Computed values

CaLaBiTe [R3m] | r2SCAN meta-GGA | mean electron effective mass 0.30 electron masses
tetragonal Bi₄Mg₄RbK₃ [No. 107] | SCAN | mean electron effective mass 0.07 electron masses
orthorhombic Hg₂Zn₂SSe₂Te [No. 25] | r²SCAN+D3(BJ)-ATM | mean electron effective mass 0.05 electron masses
orthorhombic BiAl₂SbO₈ [No. 71] | HSE12 | mean electron effective mass 0.28 electron masses
monoclinic In₃Al₂GaP₅Bi [No. 8] | HSE06 hybrid DFT | mean electron effective mass 0.12 electron masses
monoclinic ZrInCuSe₃ [No. 11] | r²SCAN+rVV10 (remark: doubtful: the gap is so narrow that the bands may be inverted) | mean electron effective mass 0.73 electron masses
Sr2YSbO6 [C2/m] | r2SCAN meta-GGA | mean electron effective mass 0.43 electron masses
tetragonal ZnLiCsO₂ [No. 119] | PBEsol+U | mean electron effective mass 0.33 electron masses
tetragonal AuLi₅O₂Te [No. 123] | GGA-PBEsol | mean electron effective mass 0.46 electron masses
Be2Cd3S3Se2 [R3m] | OFR2 | mean electron effective mass 0.17 electron masses
HIrSSe [R3m] | vdW-DF2 | mean electron effective mass 0.47 electron masses
orthorhombic AuAgBaTe₂ [No. 67] | optPBE-vdW | mean electron effective mass 0.25 electron masses